[DD-RSH-CAM] cubic diamond (C), point defect Mn_i: nearest-neighbour distance dNN of Mn (neighbour: C), charge +1 = 1.74 Å, nearest-neighbour distance dNN of Mn (neighbour: C), charge 0 = 1.73 Å, nearest-neighbour distance dNN of Mn (neighbour: C), charge -1 = 1.73 Å